First-principles data

monoclinic La4TeSeS2 [P2/m, No. 10] / r2SCAN+rVV10 / imaginary part of the dielectric constant due to interband transitions at 3 eV: 3.3 / imaginary part of the dielectric constant due to interband transitions at 5 eV: 7.1
tetragonal Sc2Ni6P5 [I4/mmm, No. 139] / r2SCAN meta-GGA / imaginary part of the dielectric constant due to interband transitions at 3 eV: 13 / imaginary part of the dielectric constant due to interband transitions at 5 eV: 8.4
LaScIn [P4/nmm] / r2SCAN meta-GGA / imaginary part of the dielectric constant due to interband transitions at 3 eV: 9.2 / imaginary part of the dielectric constant due to interband transitions at 5 eV: 5.4
hexagonal BaMg3Zn2 [P6/mmm, No. 191] / r2SCAN meta-GGA / imaginary part of the dielectric constant due to interband transitions at 3 eV: 6.2 / imaginary part of the dielectric constant due to interband transitions at 5 eV: 2.4
rhombohedral Ta3Nb2Mo2 [R-3m, No. 166] / r2SCAN meta-GGA / imaginary part of the dielectric constant due to interband transitions at 0.5 eV: 86 / imaginary part of the dielectric constant due to interband transitions at 0.75 eV: 57 / imaginary part of the dielectric constant due to interband transitions at 1 eV: 33 / imaginary part of the dielectric constant due to interband transitions at 1.25 eV: 22 / imaginary part of the dielectric constant due to interband transitions at 1.5 eV: 21 / imaginary part of the dielectric constant due to interband transitions at 2 eV: 23
hexagonal Hf6RuSb2 [P-62m, No. 189] / r2SCAN meta-GGA / imaginary part of the dielectric constant due to interband transitions at 0.5 eV: 58 / imaginary part of the dielectric constant due to interband transitions at 0.75 eV: 38 / imaginary part of the dielectric constant due to interband transitions at 1 eV: 29 / imaginary part of the dielectric constant due to interband transitions at 1.25 eV: 29 / imaginary part of the dielectric constant due to interband transitions at 1.5 eV: 27 / imaginary part of the dielectric constant due to interband transitions at 2 eV: 20
monoclinic Rh2Ir3Cu [C2/c, No. 15] / r2SCAN meta-GGA / imaginary part of the dielectric constant due to interband transitions at 3 eV: 17 / imaginary part of the dielectric constant due to interband transitions at 5 eV: 5.5
trigonal NbNi2P2 [P-3m1, No. 164] / r2SCAN meta-GGA / imaginary part of the dielectric constant due to interband transitions at 3 eV: 16 / imaginary part of the dielectric constant due to interband transitions at 5 eV: 9.1
Ti4Nb3Mo4 [C2/m] / r2SCAN meta-GGA / imaginary part of the dielectric constant due to interband transitions at 3 eV: 20 / imaginary part of the dielectric constant due to interband transitions at 5 eV: 14
V6InGe [Pm-3] / r2SCAN meta-GGA / imaginary part of the dielectric constant due to interband transitions at 3 eV: 20 / imaginary part of the dielectric constant due to interband transitions at 5 eV: 9.1
hexagonal ZrAuZn [P63/mmc, No. 194] / r2SCAN meta-GGA / imaginary part of the dielectric constant due to interband transitions at 0.5 eV: 43 / imaginary part of the dielectric constant due to interband transitions at 0.75 eV: 32 / imaginary part of the dielectric constant due to interband transitions at 1 eV: 32 / imaginary part of the dielectric constant due to interband transitions at 1.25 eV: 32 / imaginary part of the dielectric constant due to interband transitions at 1.5 eV: 28 / imaginary part of the dielectric constant due to interband transitions at 2 eV: 24
tetragonal Ca2RuAgN [P4/mmm, No. 123] / r2SCAN meta-GGA / imaginary part of the dielectric constant due to interband transitions at 3 eV: 5.6 / imaginary part of the dielectric constant due to interband transitions at 5 eV: 4.1